Calculated properties

anatase (TiO2), titanium vacancy adjacent to a fluorine dopant on an oxygen site (VTi–FO) | r2SCAN | E_rel (lowest found at r = 3.87 Å, q = -3, zero at the nearest pair): 0.49 eV | E_rel (lowest found at r = 4.24 Å, q = -3, zero at the nearest pair): 0.59 eV | E_rel (lowest found at r = 4.27 Å, q = -3, zero at the nearest pair): 0.29 eV
SrSi(AsO4)2 (C2/m, no. 12), (001)-oriented surface, half a layer of Sr termination above O, from the bulk band edges | HSE06 | valence band maximum below the vacuum level: 5.7 eV